Computed values

compound; system; method; density of states within about 0.2 eV of the Fermi level [states/eV per atom]; mean Fermi velocity [10⁵ m/s]; energy relative to the unstrained cell [meV/atom]; mean in-plane stress, positive in tension [GPa]
B1 ScSe; +2% (001) biaxial strain; HSE12s; 0.507; 7.974; 11.48; 4.218